| compound | case | theory | remark | result |
|---|---|---|---|---|
| clean W(110) | one impact of a neutral 50 eV Ar atom, 30° off-normal incidence, trajectory 0.55 Å from an outermost W and 0.63 Å from W 2.1 Å beneath the top, 0 K substrate, depths referenced to the uppermost host atom, positive downward, negative above it | r²SCAN molecular dynamics | one trajectory, not a mean | kinetic energy of the slab (at 24.4 fs) 4.11 eV; kinetic energy of the slab (at 30.1 fs) 17.88 eV; kinetic energy of the slab (at 41.4 fs) 15.71 eV; kinetic energy of the slab (at 52.2 fs) 10.34 eV; kinetic energy of the slab (at 57.7 fs) 9.36 eV; kinetic energy of the slab (at 68.5 fs) 10.02 eV |
| clean Cu(111) | one impact of a neutral 25 eV Ne atom, normally incident, aimed 0.71 Å from one top-layer Cu atom and 1.90 Å from another, substrate temperature 0 K, depths relative to the highest substrate atom, negative above it | r²SCAN molecular dynamics | the pseudopotentials make the closest collision's repulsion too low; one trajectory, not a mean | kinetic energy of the slab (at 28.4 fs) 10.24 eV; kinetic energy of the slab (at 36.7 fs) 10.62 eV; kinetic energy of the slab (at 44.2 fs) 9.35 eV; kinetic energy of the slab (at 51.3 fs) 9.04 eV; kinetic energy of the slab (at 65 fs) 7.19 eV; kinetic energy of the slab (at 71.9 fs) 6.49 eV |
| silicon (100) (clean p(2×2) buckled-dimer starting surface, added fluorine coverage 13.5 nm⁻²) | one impact of a neutral 15 eV Ar atom, perpendicular incidence, aimed 0.1 Å off the highest Si atom, path 1.30 Å from F (0.8 Å above the top) and 1.50 Å from F (0.6 Å above the top), substrate at 0 K, depths from the host's highest atom, positive downward, negative above | r²SCAN molecular dynamics | the total energy wasn't well conserved; one trajectory, not a mean | kinetic energy of the slab (at 1.3 fs) 0.00 eV; kinetic energy of the slab (at 8.9 fs) 0.00 eV; kinetic energy of the slab (at 16.6 fs) 0.07 eV; kinetic energy of the slab (at 26.3 fs) 2.27 eV; kinetic energy of the slab (at 30.1 fs) 4.28 eV; kinetic energy of the slab (at 52.3 fs) 8.52 eV |
| fluorinated monoclinic HfO₂(-111) surface with 18.3 F atoms per nm² | one impact of a neutral 35 eV Ar atom, 0° incidence, targeted 0.1 Å from the highest atom, which is F, passing 0.08 Å from F 1.8 Å over the top and 0.69 Å from Hf level with the top, 0 K slab, z positive into the surface from the host's highest atom | r²SCAN molecular dynamics | the total energy wasn't well conserved; one trajectory, not a mean | kinetic energy of the slab (at 82.7 fs) 16.53 eV; kinetic energy of the slab (at 124 fs) 8.99 eV; kinetic energy of the slab (at 166 fs) 8.05 eV; kinetic energy of the slab (at 208 fs) 8.05 eV; kinetic energy of the slab (at 502 fs) 4.62 eV |